optB86b-vdW gives the orthorhombic Y₂Rh₂Zn (010) surface (Immm) (11.6 Å thick film) (remark: doubtful: it includes the strain energy of another functional's geometry) a surface energy σ of 1.68 J/m^2.
AM05 gives the trigonal MgCuAs (112̄0) surface (P3m1) (6.2 Å thick film) (remark: doubtful: it includes the strain energy of another functional's geometry) a surface energy σ of 0.90 J/m^2.
MACE-MPA-0 (machine-learned potential) predicts that the cubic MnRhCoGa (110) surface (F4̄3m) (8.2 Å thick film) has a surface energy σ of 1.83 J/m^2.
HSE06 hybrid DFT predicts that the orthorhombic Nb₆Mo₅Rh (001) surface (Immm) (20.3 Å thick film) (remark: doubtful: it includes the strain energy of another functional's geometry) has a surface energy σ of 3.14 J/m^2.
DFT (PBEsol) gives the (100) surface of Mg2Si (P4/nmm) (10.3 Å film) a surface energy σ of 0.88 J/m^2.
HSE06 hybrid DFT gives the tetragonal Y₃Fe₂B₂N₃ (100) surface (I4/mmm) (3.4 Å thick film) (remark: doubtful: it includes the strain energy of another functional's geometry) a surface energy σ of 1.88 J/m^2.
DFT-LDA gives the (110) surface of Zr3Ni (Cmcm) (12.3 Å film) (remark: doubtful: it includes the strain energy of another functional's geometry) a surface energy σ of 2.16 J/m^2.
HSE06 hybrid DFT gives the orthorhombic Ti₂N₂S (010) surface (Cmc2₁) (5.9 Å thick film) a surface energy σ of 1.20 J/m^2.
r2SCAN meta-GGA gives the (10-10) surface of Hf6CuAs2 (P-62m) (6.3 Å film) a surface energy σ of 1.87 J/m^2.
DFT (PBEsol) predicts that the (100) surface of Au3Ag5 (I-4m2) (8.1 Å film) has a surface energy σ of 1.18 J/m^2.
r2SCAN meta-GGA predicts that the rhombohedral La₂PtSe (101̄0) surface (R3̄m) (12.0 Å thick film) has a surface energy σ of 1.09 J/m^2.
mBEEF gives the tetragonal Mg₂AgGaSe₄ (100) surface (I4̄2m) (8.9 Å thick film) (remark: doubtful: it includes the strain energy of another functional's geometry) a surface energy σ of 0.70 J/m^2.
HSE03 predicts that the (110) surface of In2GaAlS6 (C2/c) (8.3 Å film) (remark: doubtful: it includes the strain energy of another functional's geometry) has a surface energy σ of 0.37 J/m^2.
r2SCAN meta-GGA gives the monoclinic bismuth oxyselenide (100) surface (C2/c) (4.1 Å thick film) a surface energy σ of 0.21 J/m^2.
HISS+SOC predicts that the monoclinic Y₅TiN₆ (010) surface (C2/m) (15.1 Å thick film) (remark: doubtful: it includes the strain energy of another functional's geometry) has a surface energy σ of 1.99 J/m^2.
optB86b-vdW gives the orthorhombic magnesium tetraboride (001) surface (Pnma) (14.8 Å thick film) (remark: doubtful: it includes the strain energy of another functional's geometry) a surface energy σ of 2.52 J/m^2.
HSE06 hybrid DFT gives the tetragonal Sc₅Ru₄In (110) surface (P4/mmm) (6.8 Å thick film) (remark: doubtful: it includes the strain energy of another functional's geometry) a surface energy σ of 1.97 J/m^2.
r2SCAN meta-GGA gives the orthorhombic Cd₄HgS₅ (100) surface (Imm2) (8.3 Å thick film) a surface energy σ of 0.40 J/m^2.
r2SCAN meta-GGA gives the (11-20) surface of Pb4CdS3Se2 (R3m) (4.2 Å film) a surface energy σ of 0.20 J/m^2.
r2SCAN+SOC gives the tetragonal ScHfTi₂Sb₂ (100) surface (I4mm) (7.9 Å thick film) (remark: doubtful: it includes the strain energy of another functional's geometry) a surface energy σ of 1.64 J/m^2.
HSE06 hybrid DFT predicts that the (010) surface of Pb2SeTe (Pmn21) (12.6 Å film) (remark: doubtful: the cell's symmetry or starting geometry may have kept it from a lower structure) has a surface energy σ of 0.14 J/m^2.
r2SCAN+D3(BJ) gives the trigonal SrAlSiH (112̄0) surface (P3m1) (12.6 Å thick film) a surface energy σ of 1.15 J/m^2.
HSE12 predicts that the (110) surface of Rh2Sn (Pnma) (8.4 Å film) (remark: doubtful: it includes the strain energy of another functional's geometry) has a surface energy σ of 1.85 J/m^2.
DFT (PBEsol) predicts that the orthorhombic YTaN₂O (100) surface (Pnma) (11.4 Å thick film) has a surface energy σ of 1.62 J/m^2.
HSE06 hybrid DFT predicts that the cubic Pd₄Al (001) surface (P2₁3) (13.2 Å thick film) (remark: doubtful: it includes the strain energy of another functional's geometry) has a surface energy σ of 1.55 J/m^2.
PET-OMAD-S (machine-learned potential) gives the (110) surface of MgPt8 (I4/mmm) (11.7 Å film) a surface energy σ of 2.01 J/m^2.
r2SCAN meta-GGA predicts that the rhombohedral Fe₄Ni (101̄1) surface (R3̄m) (6.3 Å thick film) has a surface energy σ of 2.41 J/m^2.
HSE06 hybrid DFT gives the tetragonal La₄Ag₃Cu (110) surface (P4/mmm) (13.1 Å thick film) (remark: doubtful: it includes the strain energy of another functional's geometry) a surface energy σ of 0.78 J/m^2.
HSE06 hybrid DFT predicts that the cubic potassium fluorogermanate (110) surface (11.6 Å thick film) has a surface energy σ of 0.15 J/m^2.
BEEF-vdW gives the monoclinic Rb₂Na₃Br₅ (010) surface (C2/m) (6.7 Å thick film) (remark: doubtful: it includes the strain energy of another functional's geometry) a surface energy σ of 0.29 J/m^2.
DFT-LDA gives the (110) surface of Zr2ZnIn (P4/mmm) (4.3 Å film) (remark: doubtful: it includes the strain energy of another functional's geometry) a surface energy σ of 1.80 J/m^2.
DFT (PBEsol) predicts that the orthorhombic Zr₂ZnAl (010) surface (Amm2) (5.0 Å thick film) has a surface energy σ of 1.81 J/m^2.